(110) zinc-blende Si0.5Ge0.5 surface, 5.9 Å thick hydrogen-passivated film | DFT-PBE | surface energy γ relative to the bulk crystal and gas-phase H2: 0.229 J/m^2
(110) 3C-SiC surface (space group F-43m, cubic), 10.8 Å thick hydrogen-passivated film | PET-MAD-S 1.6+D3(BJ) (machine-learned potential) | surface energy γ relative to the bulk crystal and gas-phase H2: 0.272 J/m^2
(001) Ge-III surface, 3.6 Å thick hydrogen-passivated film | PET-OMat-S (machine-learned potential) | surface energy γ relative to the bulk crystal and gas-phase H2: 0.236 J/m^2